{"formula": "RuPtGaGe", "sg": "F-43m", "xc": "OFR2", "average DOS within approximately ±0.2 eV of the Fermi level [states/eV per atom]": 1.004, "Fermi velocity averaged over the Fermi surface [10⁵ m/s]": 2.988}
{"formula": "Al₄N₃P", "sg": "P3m1, #156", "xc": "r2SCAN-L", "average DOS within approximately ±0.2 eV of the Fermi level [states/eV per atom]": 0.035}
{"formula": "NiAs-type AlP", "sg": "P6₃/mmc, #194", "case": "at 4 GPa", "xc": "TPSS", "average DOS within approximately ±0.2 eV of the Fermi level [states/eV per atom]": 0.124}
{"formula": "NNb₂Ti", "sg": "P4/nmm, #129", "xc": "r2SCAN+SOC", "average DOS within approximately ±0.2 eV of the Fermi level [states/eV per atom]": 0.696}